[r2SCAN] Cu (space group Fm-3m), B-Cl pair (interstitial B and Cl on Cu's site), 108-site supercell, 3.97 Å apart, sharing 1 host neighbour, B beside 6 Cu (remark: not checked against measurements; the lone B has another site of nearly the same energy): E_b (positive if bound) = 0.018 eV